Calculated properties

Formula & Space group & Case & Functional & Remark & Result \\
\hline
4H-SiC & P63mc & Si on C's site next to Ti on Si's site, 4H polytype, charge +1, spin 1/2, on the quasi-cubic site of C and the quasi-cubic site of Si, about C3v symmetry & DD-PBE0 on HSE06 geometries & - & net unpaired spin on all carbon atoms combined 0.31 electrons; net unpaired spin on all silicon atoms combined 0.49 electrons; net unpaired spin on all titanium atoms combined 0.20 electrons \\
cubic diamond (carbon) & - & substitutional selenium impurity (Se_C), charge -1, spin 1/2, about Cs symmetry & r2SCAN on HSE06 geometries & this charge is never the stable one; probably depends on the cell's size & net unpaired spin on all carbon atoms combined 0.81 electrons; net unpaired spin on all selenium atoms combined 0.19 electrons \\
ferroelectric orthorhombic hafnium dioxide & - & carbon substituting for oxygen neighboring an oxygen vacancy (C_O–V_O), charge +3, spin 1/2, on the O site with 3 Hf at a mean 2.10 Å and the O site with 4 Hf at a mean 2.18 Å, about C1 symmetry & PBEsol on HSE06 geometries & the electron may be partly the host's own & net unpaired spin on all carbon atoms combined 0.60 electrons; net unpaired spin on all hafnium atoms combined 0.14 electrons; net unpaired spin on all oxygen atoms combined 0.26 electrons \\